DFT results

DFT (r2SCAN) gives substitutional gold on the silicon site in zincblende silicon carbide (total magnetic moment 1 μB for q = +2 and 2 μB for q = +1) (remark: one charge would lose its carrier to a band; such barriers missed their lab check, and real ones can be far lower) a classical barrier to hole trapping by the defect in charge state +1, from configuration-coordinate curves of 0.09 eV and a Marcus-theory energy barrier to hole capture, initial charge +1 of 0.09 eV.
DD-r2SCAN gives substitutional gold on the titanium site in rutile titanium dioxide (total magnetic moment 0 μB for q = +1 and 1 μB for q = 0) (remark: one charge is never the lowest (negative U); depends on the cell's size; a lower state was found; from an extrapolated curve; such barriers missed their lab check, and real ones can be far lower) a classical electron-capture energy barrier from the crossing of the configuration-coordinate curves, initial charge +1 of 0.13 eV.